DFT results

When the gas-phase electron-impact dissociative ionization Sn(GeH3)Cl3 + e⁻ → GeH3⁺ + SnCl3 + 2e⁻ is calculated with ωB97M-V//ωB97X-D3(BJ) (remark: not checked against measurements), the reaction threshold energy from thermochemistry at 0 K is 10.52 eV.